As (No. 12); HSE06+D3(BJ); DOS near EF (about ±0.4 eV): 0.071 states/eV per atom; maximum zone-centre vibrational frequency of the computational cell: 264.6 cm-1
HfTi₄S₃Se₇ (No. 156); rVV10; DOS near EF (about ±0.4 eV): 0.394 states/eV per atom; Hill shear modulus: 22.67 GPa; VRH Young's modulus: 56.52 GPa; elastic tensor component C11: 109.6 GPa; elastic tensor component C12: 25.41 GPa; elastic tensor component C13: 16.25 GPa